- ScAl7N8 (Cm, monoclinic), Pd atom occupying an Al lattice site, an ordered alloy, on the 2a site with 4 N neighbours at a mean 1.91 Å: HSE06 distance from the Pd atom to its nearest neighbour, N (charge +2) 1.92 Å, displacement of the Pd atom from the lattice site (charge +2) 0.33 Å, distance from the Pd atom to its nearest neighbour, N (charge +1) 1.99 Å, displacement of the Pd atom from the lattice site (charge +1) 0.35 Å, distance from the Pd atom to its nearest neighbour, N (charge 0) 2.09 Å, displacement of the Pd atom from the lattice site (charge 0) 0.32 Å